DFT results

additional lanthanum atom in the amorphous Si$_3$N$_4$ matrix, ensemble mean over amorphous models, lowest-energy site in each by r2SCAN (remark: not checked against measurements; a learned potential made the glass; the guest binds to a flaw of the glass in some cells; charge or spin leaves the guest in some cells) → (+/0) level relative to the valence band maximum 2.54 eV
Si–O bond scission in Si(OSiH$_3$)$_3$-OSiH$_3$, a molecular model of SiO$_2$, via acidic hydrolysis with H$_3$O⁺ in water, associative attack at 1 molar etchant, with 3 more water molecules included explicitly by ωB97M-V/SMD//B3LYP-D4 (remark: this method missed its lab check; the vibrations don't confirm a saddle; probably too high, as the hydronium must stay beside the bond) → Δ‡G at 25 °C (greatest increase from the reactants or any preceding local minimum) 98.9 kJ/mol, common logarithm of the transition-state theory (TST) rate per bond per second in 1 molar etchant at 25 °C -4.5, base-10 logarithm of the second-order rate constant per bond in L/(mol·s) from the Eyring equation at 25 °C and infinite dilution -4.5
polar orthorhombic (Pca21) HfO2 with Y on 12.5% of the cation sites and Ta on 12.5% of the cation sites, stress-free, one quasi-random Hf24Y4Ta4O64 cell, lowest unconstrained path found for polarization reversal in 32 formula units by r2SCAN+rVV10 → saddle-point volume per cation site 33.76 Å^3, calculated bandgap energy (at the transition state) 4.2 eV
Ti(NMe2)4 adsorbed on β-Si3N4(0001) with 6.0 OH and 6.0 NH per nm², coverage 0.67 per nm², reacted: TiC8H25N4 (with H from the surface, on O) by rev-vdW-DF2//r2SCAN+rVV10 (remark: not checked against measurements; the surface is metastable, as it has a lower form; other products may be lower) → reactive adsorption energy relative to the gas-phase molecule (negative = exothermic) -1.37 eV